Compound & System & Theory & Remark & Intrinsic-atomic-orbital (IAO) charge of F (ground state) [e] \\
\hline
nitrided SiO$_{2}$/4H-SiC (polar faces) & added F atom (bonded to 1 Si at 1.60 Å; 0.8 Å into the amorphous SiO2 from the interface at the Si face (0001) of 4H-SiC) at a Si dangling bond (backed by three C) with added F (charge 0; at the interface at the Si face (0001) of 4H-SiC) in a stack & HSE06 hybrid DFT & one small model of the interface & -0.53 \\